Computed values

monoclinic CsRbTe₃ (Cc, No. 9), Se_Te (5-fold site), substitution level 1/18 by GGA-PBEsol → theoretical width of the largest electronic gap close to E_F 0.522 eV, theoretical energy separation between the highest filled and lowest empty states 0.522 eV
Al3GaTe10 (P1) by HSE06+D3 → average volume per atom 32.9 Å3/atom
Pd2MnTe4 (I41/amd), Sb substituting for Te, 1 in 16 by vdW-DF-cx (remark: doubtful: it includes the strain energy of another functional's geometry) → substitution energy 0.24 eV
tetragonal In₂PBi(110) surface (I4̄2d, No. 122), 6.7 Å thin film by GGA-PBEsol → E_vac − E_VBM 4.55 eV
tetragonal ZrTi₃Ge₂ (I4mm, No. 107), neutral V_Zr, 30-atom host supercell, chemical potentials taken from the elemental phases by GGA-PBEsol → ΔE_f 4.03 eV
Co4Cu (R-3m), (10-11) surface, 6.4 Å film by r²SCAN → net magnetization 1.50 μB/atom
monoclinic CaInO₂Cl(100) surface (C2/m, No. 12), 5.4 Å thin film by GGA-PBEsol → E_vac − E_CBM 4.99 eV
tetragonal Pd₄CuGaAs (P4/mmm, No. 123), neutral V_Ga, 28-site supercell by GGA-PBEsol → average DOS within approximately ±0.4 eV of the Fermi level 0.270 states/eV per atom
Ba6PtS5 (C2/m), (010) surface, 20.1 Å film by rev-vdW-DF2 → E_vac − E_VBM 4.00 eV
rhombohedral KTaO₃(112̄0) surface (R3̄, No. 148), 5.4 Å thin film by TM → E_vac − E_VBM 5.80 eV
hexagonal MgAu₂Ga (P6₃/mmc, No. 194), In_Ga, substitution level 1/8 by PET-MAD-S 1.6 (machine-learned potential) → substitution energy 0.14 eV
orthorhombic CaGe₂O₅ (Pbam, No. 55), Cu_Ge (5-fold site), substitution level 1/8 by B1WC → theoretical width of the largest electronic gap close to E_F 1.703 eV, theoretical energy separation between the highest filled and lowest empty states 1.703 eV, total magnetic moment per cell 1 μB, largest on-site spin moment 0.645 μB
CaPb₂Te₃, (010) film, thickness ~10 Å, Sr replacing the outermost Ca atoms by r²SCAN → E_vac − E_CBM 3.19 eV
monoclinic SrCuNiF₆ (C2, No. 5) by MACE-MPA-0 (machine-learned potential) → lowest zone-center optical phonon frequency (negative if imaginary) 91.88 cm-1
TaIr (I41/amd), (101) surface, 10.6 Å film by HSE → electron work function 4.86 eV
orthorhombic Al₃B₂As₅(100) surface (Imm2, No. 44), 3.7 Å thin film by HSE → E_vac − E_VBM 5.93 eV
InCuGa2O4 (P-6m2) by GGA-PBEsol → cell length a 2.986 Å, cell length c 12.25 Å, density ρ 6.702 g/cm^3, ⟨d_NN⟩ 1.973 Å, separation of the closest pair of atoms 1.843 Å
tetragonal Ge₂C(110) surface (I4₁/amd, No. 141), 7.4 Å thin film by HISS (remark: doubtful: it includes the strain energy of another functional's geometry) → surface energy 1.86 J m-2
Sc5HfN6 (C2/m), (010) surface, 4.7 Å film by HSE03 → theoretical energy gap 0.00 eV
tetragonal VIr₂Zn(110) surface (P4/mmm, No. 123), 7.9 Å thin film by HSEsol → electron work function 5.06 eV
monoclinic Mn₂GeBr₆ (C2/m, No. 12) by r2SCAN+rVV10 → largest on-site spin moment 4.607 μB
orthorhombic NiB (Cmcm, No. 63), S_B, substitution level 1/12 by LDA (remark: doubtful: it includes the strain energy of another functional's geometry) → substitution energy 2.72 eV
alpha-NaVO₃ (C2/c, No. 15), Cd_Na (site 2 of 2), substitution level 1/8 by r²SCAN → total magnetic moment per cell 1 μB, largest on-site spin moment 0.273 μB
monoclinic Fe₃Si₄ (C2/m, No. 12) by HSE → average DOS within approximately ±0.2 eV of the Fermi level 0.273 states/eV per atom, spin polarization around the Fermi energy -16.50 %, largest on-site spin moment 2.471 μB